DFT results

With PET-MAD (a learned potential), we obtain for O hopping along P(for O)-Si⁴⁺-CH2(for O) in amorphous SiO2, model E (around 31: Si-O-Si 120° and 120°) a formation energy E$_f$ relative to the atom in bulk crystalline Si of -0.588 eV and an E$_{mig}$ of 3.06 eV.
Calculations on the O-Si⁴⁺-O pathway for silicon migration in thick Si(001)/SiO$_2$ interface model A strained by +0.7% (around site 18, θ(Si-O-Si) = 136° and 129°) with HSE06 yield a formation energy E$_f$ relative to the atom in bulk crystalline Si of 4.11 eV, a net energy change on hopping of 0.818 eV and an E$_{mig}$ of 1.14 eV.
Calculations on a single carbon atom moving along the Si⁰–Si⁺¹–O pathway (entry 47, with a 2.35 Å Si–Si bond and a 141° Si–O–Si angle) at the model C interface between (110) silicon and SiO$_2$ under +3.2% applied strain with PET-MAD (a learned potential) yield a formation energy E$_f$ relative to the atom in bulk crystalline Si of 0.826 eV and a net energy change on hopping of 2.30 eV.
With PET-MAD (a learned potential), we obtain for Sb hopping along Si⁴⁺-O-Si⁴⁺ in amorphous SiO2, model A (across 1: Si-O-Si 119°) a formation energy E$_f$ relative to the atom in bulk crystalline Si of 3.46 eV and a net energy change on hopping of -0.161 eV.
Calculations on Si hopping along Si²⁺-O-Ge(for Si³⁺) at a Si(001)/SiO2 interface, model A (across 20: Si-O-Si 147°) with PET-MAD (a learned potential) yield a formation energy E$_f$ relative to the atom in bulk crystalline Si of 3.06 eV and a net energy change on hopping of -2.01 eV.
Calculations on Ge hopping along Si³⁺-O-Ge(for Si⁴⁺) at a Si(110)/SiO2 interface, model C (across 13: Si-O-Si 136°) at -6.0% strain with PET-MAD (a learned potential) yield a formation energy E$_f$ relative to the atom in bulk crystalline Si of 3.66 eV and a net energy change on hopping of -1.60 eV.
With PET-MAD (a learned potential), we obtain for the aluminum diffusion step along an O-Si⁴⁺-O unit in the amorphous SiO$_2$ network (structure B, around site 27, 128° and 129° Si-O-Si bridges) a formation energy E$_f$ relative to the atom in bulk crystalline Si of 2.17 eV and a net energy change on hopping of 0.307 eV.
Calculations on phosphorus diffusion via the Si³⁺-O-Si⁴⁺ path at a thick, rough Si(001)/SiO$_2$ interface strained by +4.0% (model E, across site 7, Si-O-Si bond angle of 129°) with HSE06 yield a formation energy E$_f$ relative to the atom in bulk crystalline Si of 1.97 eV, a net energy change on hopping of 0.325 eV and an E$_{mig}$ of 2.22 eV.
With PET-MAD (a learned potential), we obtain for As migrating along the Si⁰–Si³⁺–O path at the Si(111)/SiO$_2$ interface (model A, entry 12, Si–Si distance 2.39 Å, Si–O–Si angle 133°) under -7.0% strain a formation energy E$_f$ relative to the atom in bulk crystalline Si of 2.56 eV and a net energy change on hopping of 1.52 eV.
Calculations on C hopping along CH2(for O)-Ge(for Si⁴⁺)-O at a Si(110)/SiO2 interface, model D (around 18: Si-O-Si 130° and 127°) with PET-MAD (a learned potential) yield a formation energy E$_f$ relative to the atom in bulk crystalline Si of -0.0255 eV and a net energy change on hopping of 4.24 eV.
Calculations on the O hop in model A, entry 71 (Si(111)/SiO$_2$ interface, path Si(0)-Si(+2)-NH with NH replacing O, r(Si-Si) = 2.41 Å, θ(Si-O-Si) = 148°) at ε = -3.0% with PET-MAD (a learned potential) yield a formation energy E$_f$ relative to the atom in bulk crystalline Si of -1.24 eV and a net energy change on hopping of 3.90 eV.
Calculations on Ga migration along the Si⁰-Si¹⁺-O path at the Si(110)/SiO$_2$ interface (model A, entry 60: Si-Si bond length 2.45 Å, Si-O-Si bond angle 150°) with PET-MAD (a learned potential) yield a formation energy E$_f$ relative to the atom in bulk crystalline Si of 2.21 eV and an E$_{mig}$ of 0.61 eV.
Calculations on copper diffusing by the Si(0)-Si(III)-O route at the boundary between (111)-oriented silicon and SiO$_2$ (model E, entry 1, 2.33 Å Si-Si bond, 114° Si-O-Si angle) under an applied strain of -1.5% with PET-MAD (a learned potential) yield a formation energy E$_f$ relative to the atom in bulk crystalline Si of -0.0105 eV and an E$_{mig}$ of 2.72 eV.
Calculations on Ge migration along the O–Sn–O path (Sn substituting for Si⁴⁺) at the Si(001)/SiO$_2$ interface (model A, around site 8, Si–O–Si angles of 134° and 125°) with PET-MAD (a learned potential) yield a formation energy E$_f$ relative to the atom in bulk crystalline Si of 2.62 eV and an E$_{mig}$ of 0.202 eV.
With PET-MAD (a learned potential), we obtain for the sulfur jump along the Si²⁺–O–Si⁴⁺ bridge (across 15, Si–O–Si angle of 142°) with its Si⁴⁺ replaced by germanium at the model A SiO$_2$/Si(001) interface a formation energy E$_f$ relative to the atom in bulk crystalline Si of 1.72 eV and a net energy change on hopping of -0.172 eV.
Calculations on Ge migration along the O–Zn–O path (Zn replacing Si⁴⁺) at the Si(111)/SiO$_2$ interface under +1.5% strain (model A, around site 8, Si–O–Si angles of 131° and 117°) with PET-MAD (a learned potential) yield a formation energy E$_f$ relative to the atom in bulk crystalline Si of -0.447 eV and an E$_{mig}$ of 0.511 eV.
With HSE06, we obtain for Ca diffusing via the O-Si⁴⁺-O path in amorphous SiO$_2$ at a strain of +2.0% (model A, site 110, Si-O-Si bond angles of 150° and 144°) a formation energy E$_f$ relative to the atom in bulk crystalline Si of -0.771 eV, a net energy change on hopping of -0.322 eV and an E$_{mig}$ of 2.02 eV.
With PET-MAD (a learned potential), we obtain for Si(110)–SiO$_2$ interface model C with C migrating via Si³⁺–O–Ge_Si (substitutional Ge at the Si⁴⁺ position, crossing no. 13, θ(Si–O–Si) = 136°, ε = -4.0%) a formation energy E$_f$ relative to the atom in bulk crystalline Si of 1.66 eV and a net energy change on hopping of 1.40 eV.
Calculations on N hopping along Ge(for Si⁰)-Si¹⁺-S(for O) at a Si(111)/SiO2 interface, model A (entry 19: Si-Si 2.30 Å, Si-O-Si 135°) with PET-MAD (a learned potential) yield a formation energy E$_f$ relative to the atom in bulk crystalline Si of -1.16 eV and an E$_{mig}$ of 2.29 eV.
Calculations on N hopping along Si³⁺-CH2(for O)-Si³⁺ at a rough Si(001)/SiO2 interface (across 21: Si-O-Si 146°) at +5.0% strain with HSE06 (CP2K, on a learned potential's structure) yield a formation energy E$_f$ relative to the atom in bulk crystalline Si of 0.0341 eV and an E$_{mig}$ of 1.12 eV.
Calculations on B diffusion along the Si²⁺-O-Ge path with Ge on the Si⁴⁺ site (across 28, Si-O-Si bond angle 158°) in Si(001)/SiO$_2$ interface model B at a strain of -1.2% with PET-MAD (a learned potential) yield a formation energy E$_f$ relative to the atom in bulk crystalline Si of 2.45 eV and a net energy change on hopping of -1.70 eV.
With r2SCAN (VASP, on a learned potential's structure, mesh: 2, spin orbit: False), we obtain for Si hopping along O-Sn(for Si⁴⁺)-O at a rough Si(001)/SiO2 interface (around 13: Si-O-Si 132° and 121°) at +6.0% strain a formation energy E$_f$ relative to the atom in bulk crystalline Si of 0.776 eV and a net energy change on hopping of 0.221 eV.
With PET-MAD (a learned potential), we obtain for P hopping along Si³⁺-O-Ge(for Si⁴⁺) at a Si(001)/SiO2 interface, model A (across 28: Si-O-Si 167°) a formation energy E$_f$ relative to the atom in bulk crystalline Si of 4.60 eV and an E$_{mig}$ of 0.234 eV.
Calculations on Pb hopping along Si⁰-Si¹⁺-O at a Si(110)/SiO2 interface, model C (entry 45: Si-Si 2.39 Å, Si-O-Si 141°) at +3.2% strain with PET-MAD (a learned potential) yield a formation energy E$_f$ relative to the atom in bulk crystalline Si of 2.40 eV and a net energy change on hopping of -1.70 eV.